Q: What does SevenNet-l3i5 (machine-learned potential) give for Rb2LiHoF6 (Fm-3m, cubic)?
A: The ΔHf is -3.40 eV atom⁻¹.

Q: What does r²SCAN give for Ti4GaSiC2 (P-6m2)?
A: The ΔHf is -0.89 eV atom⁻¹.

Q: What does PBEsol give for Ag3BiO4 (Amm2, orthorhombic)?
A: The ΔHf is -0.27 eV atom⁻¹.

Q: What does HSE06 give for W2MoSi2 (P4/mbm, tetragonal)?
A: The ΔHf is -0.05 eV atom⁻¹.

Task: estimate the PBEsol result for AuAl3In2Se8 (P-4, tetragonal).
Answer: ΔHf -0.59 eV atom⁻¹

Q: What does MACE-MPA-0 (machine-learned potential) give for InAl4PAs4 (R3m, rhombohedral)?
A: The ΔHf is -0.43 eV atom⁻¹.

Task: estimate the PBEsol result for Pb4CdSeTe4 (I4/mmm, tetragonal).
Answer: ΔHf -0.35 eV atom⁻¹

Q: What does r²SCAN give for Ag2CuAlSe4 (I-4, tetragonal)?
A: The ΔHf is -0.39 eV atom⁻¹.

Q: What does PBEsol give for LaErLi2Si2 (P-3m1)?
A: The ΔHf is -0.54 eV atom⁻¹.

Q: What does PET-OMat-S (machine-learned potential) give for FePd4Mn4 (C2/m, monoclinic) (remark: not the ground state)?
A: The ΔHf is -0.06 eV atom⁻¹.

Q: What does PET-OMat-S (machine-learned potential) give for Fe2CoPd (Cmmm, orthorhombic)?
A: The ΔHf is 0.01 eV atom⁻¹.

Q: What does PBEsol give for ZnCuSn2O6 (R3, rhombohedral)?
A: The ΔHf is -1.40 eV atom⁻¹.

Q: What does rev-vdW-DF2 give for WZrTiSe6 (Cm, monoclinic)?
A: The ΔHf is -0.90 eV atom⁻¹.

Q: What does PBEsol give for ReNi4 (I4/m)?
A: The ΔHf is -0.08 eV atom⁻¹.

Q: What does PBEsol give for Pt4Cu3 (R3, rhombohedral)?
A: The ΔHf is -0.11 eV atom⁻¹.

Task: estimate the rVV10 result for Nb8Rh (I4/mmm, tetragonal).
Answer: ΔHf -0.14 eV atom⁻¹